First-principles data

| Crystal | Space group | Case | Functional | Result |
|---|---|---|---|---|
| MgScNi4 | F-43m | neutral Mg-on-Ni antisite, 24-atom cell | LDA | D(E) averaged from about 0.4 eV below to about 0.4 eV above E$_F$ 0.744 states/eV per atom |
| cubic SnTi$_3$ | Pm$\bar{3}$m, cubic | Cu replacing Ti, 1 out of 24 | HSE06 | D(E) averaged from about 0.4 eV below to about 0.4 eV above E$_F$ 0.884 states/eV per atom |
| triclinic ordered HfTa$_{1.5}$Nb$_{0.5}$C$_3$ | P$\bar{1}$, triclinic | - | PBEsol | D(E) averaged from about 0.4 eV below to about 0.4 eV above E$_F$ 0.285 states/eV per atom |
| tetragonal C$_2$HfN$_3$Ti$_4$ | I4mm, tetragonal | - | r²SCAN+SOC | D(E) averaged from about 0.4 eV below to about 0.4 eV above E$_F$ 0.311 states/eV per atom |
| orthorhombic CuGe$_4$Ir$_3$Sr$_2$ | C222, orthorhombic | - | vdW-DF-cx | D(E) averaged from about 0.4 eV below to about 0.4 eV above E$_F$ 0.575 states/eV per atom |
| AlB2-type vanadium diboride | P6/mmm, hexagonal | Co replacing vanadium, dopant: Co, 25% | revTPSS | D(E) averaged from about 0.4 eV below to about 0.4 eV above E$_F$ 0.459 states/eV per atom |
| ThIr2Ge2 | Cmme | Sn substituting for Ge (5-fold site), 1 in 12 | r2SCAN | D(E) averaged from about 0.4 eV below to about 0.4 eV above E$_F$ 0.468 states/eV per atom |
| hexagonal AlC$_2$Zr$_5$ | P$\bar{6}$m2, hexagonal | neutral Al vacancy, 32 atoms/cell | r2SCAN | D(E) averaged from about 0.4 eV below to about 0.4 eV above E$_F$ 0.564 states/eV per atom |
| tetragonal Al (aluminum) | I4/mmm, tetragonal | Mg at a substitutional site, 1 out of 36 | HSE06 | D(E) averaged from about 0.4 eV below to about 0.4 eV above E$_F$ 0.332 states/eV per atom |
| tetragonal N$_4$NbTiZr$_2$ | P4mm, tetragonal | - | MS-PBEl | D(E) averaged from about 0.4 eV below to about 0.4 eV above E$_F$ 0.367 states/eV per atom |
| MgAu8Al2 | C2/m | - | HSEsol | D(E) averaged from about 0.4 eV below to about 0.4 eV above E$_F$ 0.200 states/eV per atom |
| VHf3TaS10 | P3m1 | neutral Hf interstitial, 45-atom cell | BEEF-vdW | D(E) averaged from about 0.4 eV below to about 0.4 eV above E$_F$ 0.423 states/eV per atom; spin polarisation near the Fermi level 32.93 %; largest local spin magnetic moment μ$_{spin}$ 1.320 μB |